DFT results

When CaSnS2 (space group P4/mmm) is calculated with vdW-DF3-opt2, the softest optical mode frequency at q = 0 (negative if unstable) is 60.41 1/cm.
When Sc6Ga2N (space group Fm-3m) is calculated with DFT-PBEsol, the incompressibility is 86 GPa.